formula, system, theory, remark, result
La2O3, "O migration by the vacancy mechanism, hexagonal, charge +2", r²SCAN, not checked against measurements, migration energy for a nearest-neighbour jump of 2.89 Å 0.69 eV
h-boron nitride, Ti interstitial (Ti_i), HSE, -, E(+/2+) - E_VBM 1.58 eV; E_CBM - E(+/2+) 3.94 eV; E(0/+) - E_VBM 3.95 eV; E_CBM - E(0/+) 1.56 eV; E(-/0) - E_VBM 4.81 eV; E_CBM - E(-/0) 0.71 eV